When MgNi2O4 [Cm] is calculated with r2SCAN+U shifted to the HSE06 gap, the calculated absorption edge offset above Eg is 0.58 eV, the threshold energy for direct absorption of 10 per micrometer is 1.91 eV, the optical absorption coefficient for vertical transitions at a wavelength of 589 nm is 16 per μm and the limiting efficiency of a 0.5-micrometre-thick solar cell based on the direct absorption spectrum is 16.3 %.

When Li2Fe2O(PO4)2F [P1, triclinic] is calculated with r2SCAN+U shifted to the HSE06 gap, the calculated absorption edge offset above Eg is 0.03 eV, the threshold energy for direct absorption of 10 per micrometer is 2.17 eV, the optical absorption coefficient for vertical transitions at a wavelength of 589 nm is 7.3 per μm and the limiting efficiency of a 0.5-micrometre-thick solar cell based on the direct absorption spectrum is 25.6 %.

When NaLaNiH6 [P3m1, trigonal] is calculated with r2SCAN shifted to the HSE06 gap, the calculated absorption edge offset above Eg is 0.14 eV, the threshold energy for direct absorption of 10 per micrometer is 2.07 eV, the optical absorption coefficient for vertical transitions at a wavelength of 589 nm is 19 per μm and the limiting efficiency of a 0.5-micrometre-thick solar cell based on the direct absorption spectrum is 20.7 %.

We ran r2SCAN shifted to the HSE06 gap on KCaCd2F8 [Pmmm, orthorhombic] and found that its calculated absorption edge offset above Eg is 0.34 eV, its threshold energy for direct absorption of 10 per micrometer is 5.42 eV, its optical absorption coefficient for vertical transitions at a wavelength of 589 nm is 0.00 per μm and its limiting efficiency of a 0.5-micrometre-thick solar cell based on the direct absorption spectrum is 5.2 %.

When Pd3PtS4 [P42/m, tetragonal] is calculated with r2SCAN shifted to the HSE06 gap, the calculated absorption edge offset above Eg is 0.41 eV, the threshold energy for direct absorption of 10 per micrometer is 1.66 eV, the optical absorption coefficient for vertical transitions at a wavelength of 589 nm is 28 per μm and the limiting efficiency of a 0.5-micrometre-thick solar cell based on the direct absorption spectrum is 20.0 %.

We ran r2SCAN shifted to the HSE06 gap on ZnIn2GeN4 [I-42m, tetragonal] and found that its calculated absorption edge offset above Eg is 0.02 eV, its threshold energy for direct absorption of 10 per micrometer is 2.64 eV, its optical absorption coefficient for vertical transitions at a wavelength of 589 nm is 6.9 per μm and its limiting efficiency of a 0.5-micrometre-thick solar cell based on the direct absorption spectrum is 30.3 %.

When Gd2Cl5 [P21/m, monoclinic] is calculated with r2SCAN+rVV10 shifted to the HSE06 gap, the calculated absorption edge offset above Eg is 0.14 eV, the threshold energy for direct absorption of 10 per micrometer is 2.01 eV, the optical absorption coefficient for vertical transitions at a wavelength of 589 nm is 13 per μm and the limiting efficiency of a 0.5-micrometre-thick solar cell based on the direct absorption spectrum is 27.8 %.

We ran r2SCAN shifted to the HSE06 gap + spin-orbit coupling on NaLiTl2I4 [P2/m] and found that its calculated absorption edge offset above Eg is 0.69 eV, its threshold energy for direct absorption of 10 per micrometer is 3.62 eV, its optical absorption coefficient for vertical transitions at a wavelength of 589 nm is 0.00 per μm and its limiting efficiency of a 0.5-micrometre-thick solar cell based on the direct absorption spectrum is 2.4 %.